crystal, system, theory, remark, isotropic ⁷³Ge hyperfine coupling a [MHz], axial ⁷³Ge hyperfine coupling b (A∥ = a + 2b) [MHz]
Ge-I, "Cd substitutional (Cd_Ge), at the measured lattice, charge -1, spin 1/2, about Cs symmetry, nucleus: Ge with 4 Ge at 2.45 Å, 3.93 Å from the atom with the most spin, mean of 2 alike", r2SCAN on HSE06 geometries, probably depends on the cell's size; sensitive to the k-mesh; the isotropic part lacks core polarization, -5.09, -2.07